Sb8Te9 [R-3m] (same cell size and shape as Bi8Te9) was studied in PBE+D3(BJ), where its mean nearest-neighbor separation equals 3.062 Å and its average distance from the Sb site to its first coordination shell equals 3.101 Å.